Computed values

| formula | symmetry | system | method | remark | result |
|---|---|---|---|---|---|
| SiGe (F-43m) with Mn on 6.25% of the Ge sites (1.5×10²¹ cm⁻³) | - | ordered alloy, periodic array of neutral dopants, at the undoped r2SCAN lattice, no spin-orbit coupling | LAK on r2SCAN geometries | not checked against measurements; its carriers are neither clearly free nor bound; the valence band edge is ill-defined | band centre of the minority-spin Mn d states in the conduction band above the VBM 1.77 eV; E − EV at the bottom of the minority-spin Mn d conduction-band level 0.91 eV; top of the minority-spin Mn d-derived conduction-band states, measured from the valence band maximum 3.33 eV; occupation of the minority-spin Mn d state in the CB 0.0 %; share on Mn of the minority-spin Mn d level in the conduction band 57 % |
| SiH2CH3/iPr-dad-covered CoSi2(111) (Si-terminated, 0.7 iPr-dad/nm²) | - | 1.49 nm² cell, iPr-dad: 1,4-diisopropyl-1,4-diazabutadiene | rev-vdW-DF2 | this method missed its lab check on clean surfaces; the clean surface's cell may differ in width | ΔΔE_ads vs. clean surface (positive = weaker binding) -0.07 eV |
| interstitial H in amorphous In-Sc oxide (In:Sc = 5:1) | - | Fermi level at the conduction band minimum, against ½H2 | DD-PBE0 | a learned potential made the glass; not checked against measurements; some of its traps are shallow in r2SCAN, and may ionise in a larger cell | formation energy spread (1σ) over sites at charge -1 0.47 eV |
| luzonite-type Ga3AlAs4 | - | Ga-site C, an ordered alloy | r2SCAN with HSE06 band edges | this method missed its lab check on levels | ZPL energy for hole capture by the 0 charge state 1.06 eV; structural relaxation energy after a defect of charge 0 captures a hole 0.11 eV; mean phonon energy of the q → q + 1 hole-capture transition with q = 0 28 meV; lower-bound estimate of the Huang–Rhys parameter S for hole trapping in charge state 0 3.9; classical nonradiative hole-trapping barrier (defect charge 0 before capture) 2.03 eV; full width at half maximum of the emission band at room temperature for hole capture at charge 0 0.19 eV |
| pristine α-Al2O3(0001) | - | C atom (bonded to 3 H and Al, and to Al of the surface) of intact adsorbed AlMeCl2, coverage 0.73 per nm² | r2SCAN ΔSCF on r2SCAN+rVV10 geometries | its lab check passed, but had no case like this | C 1s BE (vs. E_vac of the adsorbate-free surface, one-point calibration to experiment) 289.56 eV |
| clean NiSi(010) (Pnma setting, b the shortest axis) | - | I atom (bonded to Ti, and to 2 Ni of the surface) of intact adsorbed TiI4, coverage 0.89 per nm² | r2SCAN ΔSCF on r2SCAN+rVV10 geometries | its lab check passed, but had no case like this; the thin slab distorts; the surface is metastable, as it has a lower form; partly dissociated, with a bond stretched by over 18%; at best metastable, as a reacted form is lower | binding energy of the I 3d5/2 photoemission line (zero at the Fermi level, calibrated using one measured line) 619.49 eV |
| CH3CH(CH3)NCHCHNC(CH2)CH3 adsorbed on Al-terminated NiAl(100) | - | - | RPBE//rev-vdW-DF2 | the same calculation in rev-vdW-DF2 missed its lab check | adsorbate binding energy (negative = attractive) -2.80 eV; formation energy E_f with respect to gaseous CH4, NH3 and H2 8.04 eV |
| rearranged form of bare monoclinic HfO2(001), then modified (added HCl: 8.5 per nm²) | - | recoil ejection of HCl from the surface, kick along the outward normal to the group HCl as a whole, which has no covalent bonds to the surface and whose Cl is outermost, 1.06 nm² cell at 0 K | r²SCAN | - | Cl–H distance inside the group before the recoil kick 1.29 Å; H-Cl distance at its nearest contact with the surface (before the kick) 2.28 Å; initial net Bader charge of the group -0.03 e; pre-recoil Bader charge QB of the Cl that receives the kick -0.39 e |
| cubic CoAl (cobalt monoaluminide) | No. 221 | Br_i migration, under 1 bar of Br2, as if the solution stayed dilute and no compound formed | RPBE + harmonic transition-state theory on rescaled r2SCAN geometries and vibrations | not checked against measurements; run without spin, though r2SCAN would give the crystal moments; the small cell strains the interstitial, raising its energy; the small cell strains the saddle, raising its energy | log10 P (permeability in atoms/m/s, T = 100 °C) -116.9; log10 P (permeability in atoms/m/s, T = 400 °C) -57.1; log10 P (permeability in atoms/m/s, T = 800 °C) -29.3 |
| InAl7N8 | Cm | Ce on In's site, an ordered alloy, with the pure elements as reservoirs | rev-vdW-DF2 with HSE06 band edges | not checked against measurements | formation energy with the Fermi level at midgap -0.94 eV; thermodynamically stable charge state at EF = E_VBM + Eg/2 1 e |
| Si(100)-(2×1):H with one H bonded to each Si of every dimer | - | band of the Si-H stretch of SiH bonded to three Si (3 modes per cell) at the reacting site before the step Si-H* + Hf(NEt2)4 → Si-Hf(NEt2)3* + HNEt2, 1.2 nm² cell | rev-vdW-DF2 | not checked against measurements | out-of-plane IR intensity per cell 52 km/mol |
| gaseous LaCl3(NHMe2) | - | name: trichloro(dimethylamine)lanthanum | binary-encounter-Bethe (BEB) theory on G0W0 levels//ωB97X-D3(BJ) | not checked against measurements | total ionisation cross section σ_ion for 12 eV electrons 0.871 Å²; total ionisation cross section σ_ion for 15 eV electrons 4.36 Å²; total ionisation cross section σ_ion for 20 eV electrons 9.90 Å²; total ionisation cross section σ_ion for 30 eV electrons 17.4 Å²; total ionisation cross section σ_ion for 50 eV electrons 23.4 Å²; total ionisation cross section σ_ion for 70 eV electrons 24.4 Å² |
| sixfold-coordinated site on ScF3(100) | - | ligand transfer F* + TiCl4 → Cl* + TiFCl3, which hands Cl to a top Sc atom (originally bonded to 6 F), 1.62 nm² cell | rev-vdW-DF2//r2SCAN+rVV10 | not checked against measurements | E_ads before reaction (negative = bound) -1.23 eV; ΔE_rxn (separated reactants → separated products) -0.07 eV; energy of the adsorbed product state with respect to the separated reactants -0.63 eV; product desorption energy 0.56 eV |
| bare TiN(100) | - | C atom (in C11H10Co2O5; bonded to O and 2 Co) of the adsorbed product of the step CCTBA → CO* + C11H10Co2O5* (CCTBA dissociates at its Co-C bond), coverage 0.86 per nm² | PBEsol ΔSCF on r2SCAN+rVV10 geometries | not checked against measurements; the product may have lower forms | core-level C 1s binding-energy shift (relative to C bonded to O and Co in gaseous CCTBA, a mean over 6 such atoms, after adding the adsorbate-free surface's work function) -4.27 eV |
| alpha-quartz silicon(IV) oxide | - | S-F pair (S_O–F_O), net spin 1 μB at charge 0 and 0 μB at charge -1, in a metastable form at charge 0 | DD-r2SCAN | it has rearranged away from the named sites; one charge is never the lowest (negative U) | charge-state transition level (0/-1) referenced to the VBM 6.25 eV; charge-state transition level (0/-1) under the CBM 4.33 eV |
| bromellite (beryllium monoxide) | - | vacancy-F pair (v_Be–F_O), in its lowest form at each charge | r²SCAN | the spin is unsure; not checked against measurements | relaxation volume in charge state +1 with the Fermi level at the valence band maximum 2.5 Å3; Ω_rel for q = +1 with EF at the conduction-band minimum 10.4 Å3; dE_f/dε_∥ ((001) biaxial strain, tension positive, charge state +1, EF = E_VBM) -10 meV/%; rate of change of the formation energy with uniaxial-stress tensile strain along [100], q = +1, Fermi energy at the valence band edge, lowest value over orientations -16 meV/%; upper limit over orientations of the formation energy vs. tensile strain slope, uniaxial stress along [100], charge +1, Fermi energy at the valence band edge 21 meV/% |
| monoclinic GaAl7N8 | No. 8 | interstitial Ag atom, an ordered alloy | DD-RSH-CAM | a lower state may be missing; this method missed its lab check | most positive stable charge state 2 e; lowest stable charge state -1 e |
| SiOₓ (amorphous, x = 1.5, cell formula Si44O66) | - | reaction Si-O + H2 → Si-H + H-O of one molecule with one Si-O bond, at one 1.63 Å bond picked as typical, with the attacked Si bonded to 3 O and 1 Si, and the leaving O to 2 Si at an angle of 146° to the bond, in the product | r2SCAN+rVV10 | the glass is a bond-switching model | QTAIM charge of the attacked Si center 2.43 e; leaving O Bader charge -1.48 e; Bader charge of the molecule's attacking hydrogen -0.66 e; transferred-H Bader charge 0.67 e |
| gaseous Zn(O2CH) | - | name: (formato)zinc | binary-encounter-Bethe (BEB) theory on Hartree-Fock orbitals with an ωB97M-V threshold | this method missed its lab check | maximum total electron ionization cross section σ_max 7.12 Å² |
| wurtzite AlN | P63mc | B on Al's site next to a vacancy of N, charge +2, spin 1/2, about Cs symmetry, nucleus: B with 3 N at 1.52 to 1.53 Å, part of the defect, 3.68 Å from the atom with the most spin | r2SCAN on HSE06 geometries | - | nuclear quadrupole coupling constant of ¹¹B 3.64 MHz; net spin within the atom's Voronoi cell 0.034 electrons |
| B at the Ta-terminated Cu(111)/B1-TaN(111) coincidence interface | - | one solute atom per 0.72 nm², matched at 13:9 surface cells, rotated by 13.9°, TaN strained by -2.3% and -2.3% | RPBE | the same calculation in r2SCAN missed its lab check; an idealized interface, with no sites tried inside the TaN; the partner has distorted; the conductor would break within itself first | Rice-Wang ΔW_sep per solute, solute retained on the cleaved Cu surface (< 0 embrittling) 1.14 eV |
| orthorhombic MgZnO2 | No. 26 | interstitial C atom, an ordered alloy, in the growth that favours it most, with chemical potentials relative to the elements of 0 eV for C | r2SCAN with HSE06 band edges | a lower state may be missing; not checked against measurements | formation energy at the VBM for charge state +2 -0.44 eV; formation energy at the VBM for charge state +1 1.90 eV; formation energy at the VBM for charge state 0 4.79 eV; formation energy at the VBM for charge state -1 8.99 eV; formation energy with the Fermi level at midgap 3.43 eV |
| hexagonal Ru (elemental ruthenium) | No. 194 | freestanding 1.17-nm-thick (10-10)-oriented thin film, 10 atomic layers, both faces Ru-terminated and cut 0.78 Å above the next layer, with 8.7 H atoms/nm² adsorbed in an ordered layer on the top face | r²SCAN | magnetic here, unlike the bulk, perhaps spuriously | perpendicular offset Δz of H above the highest-lying atom of the film 0.97 Å; smallest H adatom–Ru nearest-neighbour separation 1.82 Å |
| loss of one F atom from adsorbed IrF6 to the Ir(211) surface, leaving IrF5* and F*, at an oxygen precoverage of 7.3 atoms per nm² | - | 1.09 nm² cell | optB88-vdW//rev-vdW-DF2 | the same calculation in rev-vdW-DF2 missed its lab check on clean surfaces' barriers; the layer rearranges into a higher form than its reference, and a lower one may exist; any barrier to entering the layer is left out | transition-state energy relative to the gas-phase reactant -0.80 eV |
| an N vacancy with added F near the interface of h-BN on monolayer MoS2 | - | 1.8 Å into the h-BN from interface 1 | HISS | one site in one model; includes a wider rearrangement of the stack; its depth differs with its charge; the same calculation in HSE06 missed its lab check | (+2/0) charge transition level above the VBM of monolayer MoS2 1.48 eV |
| bare Au(111) surface | - | ordered monolayer of the phosphonic acid C2H7O3P (R-PO(OH)2 → RPO3H* + ½ H2, R = ethyl), 4.58 molecules per nm², 1 per cell | optB88-vdW on rev-vdW-DF2 geometries | this kind of calculation missed its lab check; such changes were mostly too negative; noisy by about 0.05 eV; without the herringbone reconstruction | change in work function after coating (Δφ) -1.15 eV |
| amorphous Ga-Zn oxide (Ga:Zn = 1:5) | - | Zn atom (bonded to 4 O; 2.81 Å from the defect) at an O vacancy holding one H (charge +1; as H on metal; the missing O was bonded to 1 Ga and 3 Zn; nearest metals Zn at 1.9 Å, Ga at 2.0 Å, Zn at 2.0 Å, Zn at 2.4 Å and Zn at 3.1 Å) | LAK on r2SCAN geometries | such values missed their lab check; a learned potential made the glass | ⁶⁷Zn quadrupole coupling constant (C_Q) 17.2 MHz |
| Si–H bond of SiH(GeH3)2–H, a SiGe cluster model, cleaved by OH⁻ with N(CH3)4⁺ in water | - | 3 further explicit waters, etchant at 1 mol/L, its parts already together, an alternative to the lowest path found, associative path | PBE0-D3(BJ)/SMD//B3LYP-D4 | this method missed its lab check | Gibbs free energy barrier at 25 °C (largest rise from the reactants or any preceding minimum) 73.1 kJ/mol |
| [MgBr(H2O)5]⁺ in aqueous solution | - | octahedral, singlet | B3LYP-D4/C-PCM with no outer waters | - | internuclear distance between the most positively charged H and the O bonded to it 0.970 Å; zero-point energy (ZPE) 319.3 kJ/mol; coordination number of Mg 6 |
| reaction of Ga(C2H5)3 with HBr to form Ga(C2H5)2Br and C2H6 in the gas phase | - | - | transition-state theory with Eckart tunneling on ωB97M-V//ωB97X-D3(BJ) | this method missed its lab check on rates | log10 k_HPL at 100 °C (k in cm³/molecule/s) -14.8; log10 k_HPL at 200 °C (k in cm³/molecule/s) -14.5; log10 k_HPL at 300 °C (k in cm³/molecule/s) -14.3; log10 k_HPL at 400 °C (k in cm³/molecule/s) -14.1 |
| amorphous Ga-Zn oxide (Ga:Zn = 2:1) | - | Ga atom (bonded to 4 O; 3.54 Å from the defect) at an O vacancy holding one H (charge +1; as H on metal; the missing O was bonded to 2 Ga and 2 Zn; nearest metals Ga at 2.2 Å, Zn at 2.4 Å, Ga at 2.4 Å, Zn at 2.6 Å and Ga at 3.5 Å) | LAK on r2SCAN geometries | such values missed their lab check; a learned potential made the glass | ⁷¹Ga C_Q -14.2 MHz |
| Pt(CH3)2(CO)2 + HI → PtH(CH3)2I(CO)2 (gas phase, oxidative addition) | - | - | transition-state theory with Eckart tunneling on ωB97M-V//ωB97X-D3(BJ) | this method missed its lab check on rates; may be far slower at low pressure | log10(k∞/k_coll) at 100 °C -15.6; log10(k∞/k_coll) at 200 °C -13.1; log10(k∞/k_coll) at 300 °C -11.5; log10(k∞/k_coll) at 400 °C -10.4 |